Simulation summary

Formula  Symmetry  Case  Theory  Remark  Result
water-induced Si–C bond rupture in a low-κ organosilicate modeled as a Si(OH)₃-CH₃ cluster in aqueous solution  -  no further explicit waters, etchant at 1 mol/L, an alternative to the lowest path found, dissociative path  DLPNO-CCSD(T)/CBS//B3LYP-D4 plus ωB97M-V/SMD solvation  this method missed its lab check  free energy of activation ΔG_act (25 °C, max. rise from reactants or any prior minimum) 238.7 kJ/mol
beta-Si₃N₄  -  Hf–Mg defect pair (Hf_Si–Mg_Si), charge 0, atom: Mg with 4 N at 1.92 to 2.13 Å, part of the defect  HSE06 ΔSCF on r²SCAN geometries  such values missed their lab check, which had only other elements; the frozen core may make Mg's shifts 10 to 20% too large  Mg 2p BE shift referenced to the magnesium-on-silicon defect with charge -2 1.68 eV
zinc blende Si₀.₅Ge₀.₅  F-43m  Si-site Ni (Ni_Si), ordered alloy, lowest-energy configuration for each charge state  HSE06 hybrid DFT  the same atoms are lower as another defect; the spin is unsure; a charge isn't stable at this strain; not checked against measurements  ε(+1/0) − E_VBM at +2% (001) biaxial strain, lowest-energy orientation -0.173 eV
Co  P6₃/mmc  interstitial helium at the basal-plane ⟨a⟩-type edge dislocation, Burgers vector b = 1/3⟨11-20⟩, dislocation line ∥ ⟨1-100⟩, glide plane (0001), defect spacing along the line 8.7 Å  RPBE  the same calculation in r2SCAN missed its lab check in other metals  defect–dislocation binding energy, positive for attraction 0.87 eV
perovskite modification of LaLuO₃  -  (110)-oriented film under +2% biaxial strain, Pnma phase, pseudocubic axes with a ≤ b  PBEsol on r²SCAN+rVV10 geometries  not checked against measurements  average Born effective charge of O along the a axis -2.71 e; mean oxygen dynamical effective charge along the b axis -2.71 e; avg. O Born effective charge (BEC, cc component) -2.52 e
amorphous In-Ga-Zn-O (In:Ga:Zn = 1:2:1)  -  O atom (bonded to 2 In and 2 Zn at 2.04 to 2.22 Å), melt-quench model no. 6, without defects  r2SCAN meta-GGA  such values missed their lab check; a learned potential made the glass; the sign means little, as η is near 1  ¹⁷O QCC (C_Q) -1.94 MHz; EFG asymmetry parameter η 0.96
bare Cu(100)  -  N atom (bonded to 2 C and Si, and to Cu of the surface; one of 2 alike) of intact adsorbed SiMe2(NMe2)2, coverage 0.99 per nm²  PBEsol ΔSCF on r²SCAN+rVV10 geometries  not checked against measurements; the hole is probably overscreened in this small cell  vacuum-referenced N 1s binding-energy shift (work function of the adsorbate-free surface added) vs. gas-phase SiMe2(NMe2)2 (N bonded to 2 C and Si) 0.56 eV
α-SnO  -  O vacancy (V_O), spin magnetic moments of 1 and 0 μB in charge states +1 and 0, respectively  r2SCAN meta-GGA  one charge is never the lowest (negative U)  generalised configuration coordinate offset ΔQ between the +1 and 0 charge states 3.34 amu^½ Å; maximum atomic displacement between charge states +1 and 0 0.15 Å
near-interface O vacancy in Si₄O₅N₂/Si(001)  -  1.3 Å into the Si from interface 2, total charge 0, reaction: Si-Si + H2 → Si-H + H-Si  r²SCAN+rVV10 + transition-state theory with a kT/h prefactor  one path at one site in one model; not checked against measurements  log10 of the ZPE-corrected forward rate constant in s⁻¹ at 125 °C 1.1; log10 of the ZPE-corrected forward rate constant in s⁻¹ at 400 °C 6.1; common logarithm of the zero-point-corrected back-reaction rate in s⁻¹ at 125 °C -3.9; common logarithm of the zero-point-corrected back-reaction rate in s⁻¹ at 400 °C 3.2
clean p(2×2)-reconstructed Ge(100) surface with asymmetric dimers  -  band of the symmetric N-C stretch of CH3 bonded to N (the higher in wavenumber of 2 such; 3 modes per cell) at the reacting site after the step Hf(NMe2)4 → Hf(NMe2)3* + NMe2*, supercell cross-section 1.3 nm²  GGA-PBEsol  another conformer than in r2SCAN+rVV10; the product may have lower forms  average length of the stretching bonds 1.444 Å
diffusion of the pair of substitutional Cr and a vacancy on Ni sites in bulk CsCl-type NiAl  -  -  RPBE  not checked against measurements  energy barrier for migration 2.48 eV
Si₂H₆ at the Si-terminated (111) surface of CoSi₂ precovered by 3.4 acac per nm²  -  1.49 nm² cell, acac: acetylacetonate  rev-vdW-DF2  this method missed its lab check on clean surfaces; the layer has a lower arrangement that the search missed; the clean surface's cell may differ in width  ΔΔE_ads vs. clean surface (positive = weaker binding) 0.08 eV
amorphous In-Ga oxide (In:Ga = 1:2)  -  In atom (bonded to 6 O; 3.92 Å from the defect) at interstitial H (charge +1; as a hydroxyl; nearest metals In at 2.5 Å, In at 2.5 Å, In at 2.7 Å, Ga at 2.7 Å and Ga at 2.7 Å)  r2SCAN meta-GGA  such values missed their lab check, which had only other elements; a learned potential made the glass  C_Q (e²qQ/h) of ¹¹⁵In 323 MHz; EFG asymmetry parameter η 0.21
clean Ru(0001) surface  -  band of the rock of CH3 bonded to N (2 modes per cell) at the reacting site after the step NMe2* → NMe* + CH3* (earlier: NMe2 is adsorbed alone), supercell cross-section 1.0 nm²  r²SCAN+rVV10  not checked against measurements; the product may have lower forms  infrared intensity per cell for polarization perpendicular to the surface 0.0 km/mol
Mo  Im-3m  Cu-S pair (Cu on Mo's site and S on Mo's site), 108-site supercell, 2.96 Å apart, on lattice sites 2.73 Å apart, sharing no host neighbours  r2SCAN meta-GGA  this method missed its lab check on indium's pairs in Cu and Ag  binding energy (positive for attraction) 0.117 eV
aqueous complexation reaction [Ru(C₆H₅N₃)(H₂O)₅]3+ + C₆H₅N₃ = [Ru(C₆H₅N₃)₂(H₂O)₄]3+ + H₂O  -  ligand, in any protonation state: benzotriazole  ωB97M-V/C-PCM//B3LYP-D4 with no outer waters  the same calculation in ωB97M-V/SMD missed its lab check  log₁₀ K_bind (25 °C) 8.9